{"compound": "monoclinic HfSSe", "space_group": "P2/m, no. 10", "system": "+1.5% isotropic strain within the (100) plane", "method": "rev-vdW-DF2", "strain energy E_s [meV per atom]": 4.997, "mean in-plane stress (negative in compression) [GPa]": 2.206}